## 4H polytype of SiC (P6₃mc) with vanadium substituted for 2.78% of its carbon atoms (1.3×10²¹ dopants per cm³), ordered neutral dopants, h site next to 4 Si, undoped-host r2SCAN lattice, site symmetry Cs, no SOC
LAK on r2SCAN geometries results
remark: not checked against measurements; another form is close in energy, and other methods may prefer it
computed Ē(lowest majority-spin V d gap level) − E_VBM: 0.53 eV
computed bottom of the lowest majority-spin V d level in the gap (above the valence band edge): 0.32 eV
computed top of the lowest majority-spin V d-derived in-gap level above the valence band maximum: 0.74 eV
filling of the lowest majority-spin V d level in the forbidden gap: 100 %
share on V of the lowest majority-spin V d level in the gap: 49 %